{"compound": "Al2B2Co3", "space_group": "Cmmm", "method": "PBEsol", "volume per atom [Å^3/atom]": 10}
{"compound": "tetragonal BaF4Sn", "method": "the RPA on parting layers (on PBEsol's orbitals, with r2SCAN+rVV10's spacing and relaxation)", "ACFDT-RPA exfoliation energy E_exf [meV/Å^2]": 11.0}
{"compound": "(110)-oriented HgMgS4Zn2 surface", "space_group": "I-4", "method": "r2SCAN", "Ead (intact H2, r2SCAN) [eV]": -0.10}
{"compound": "CaO4Sc2", "space_group": "Cmcm", "method": "r2SCAN", "magnetization M [μ_B/atom]": 0.0}
{"compound": "Ca3Se4Sn", "space_group": "P4/mmm", "method": "HSE06", "computed min. direct gap [eV]": 0.65, "computed Eg (with SOC) [eV]": 0.59}
{"compound": "O28Sn4Ti3Y8Zr", "space_group": "P2/m", "method": "r2SCANh", "computed energy band gap [eV]": 4.3}
{"compound": "YTiSi", "space_group": "P4/nmm", "method": "r2SCAN+rVV10", "highest magnetic moment on any atom [μB]": 0.69, "magnetization [T]": 0.04, "unsigned degree of spin polarisation at EF [%]": 22, "energy change from FM to the most stable non-FM ordering [meV per magnetic atom]": -5}
{"compound": "BO3Y", "space_group": "Pnma", "method": "r2SCAN+rVV10", "magnetization M [μ_B/atom]": 0.0}
{"compound": "Ag2SnTe2S", "space_group": "Cmc21", "system": "(100) surface", "method": "r2SCAN+rVV10", "E_vac − E_CBM (semilocal DFT) [eV]": 4.68, "semilocal ionization energy [eV]": 4.95}
{"compound": "BiSn4Sr3", "space_group": "I4/mcm", "method": "r2SCAN+rVV10", "remark": "with most of the surface rearranged", "elongation ratio of the Wulff shape": 1, "particle flatness (Wulff model)": 1, "weighted surface energy γ̄ (Wulff shape) [J m-2]": 0.64, "ΔEf (5 nm particle) [eV per atom]": -0.566, "sphericity of the Wulff shape": 0.95, "proportion of the equilibrium crystal habit covered by {001} faces [%]": 21.5}
{"compound": "OsRh36Sn23", "space_group": "R3", "system": "NM calculation", "method": "r2SCAN", "density [g/cm^3]": 10.33, "cohesion energy [eV per atom]": 4.94, "electronic density of states at the Fermi level N(EF) [per eV per atom]": 0.56}
{"compound": "(0001)-oriented Al3NZr5 surface", "space_group": "P63/mcm", "method": "PBEsol", "γ_surf [J m-2]": 2.0}